First-principles data

We ran r²SCAN+U on Na2Ni7O14 in No. 2 and found that its net magnetization is 0.00 μB/atom.

We ran r²SCAN on Fe4Sb3 in No. 12 and found that its net magnetization is 1.47 μB/atom.

When TlNp2F8 in C2/m is calculated with r²SCAN, the net magnetization is 0.64 μB/atom.

When CeNiPuO6 in No. 163 is calculated with r²SCAN+U, the net magnetization is 0.44 μB/atom.

We ran r²SCAN on ordered EuZnGe0.5Si0.5 in No. 187 and found that its net magnetization is 2.34 μB/atom.

We ran r²SCAN on ScTi6Ge4 in R-3m and found that its net magnetization is 0.54 μB/atom.

When Cs2HgNp3S8 in No. 160 is calculated with r²SCAN+rVV10, the net magnetization is 0.50 μB/atom.

When C13H11Cl2CuN3OS in No. 2 is calculated with r²SCAN+rVV10, the net magnetization is 0.03 μB/atom.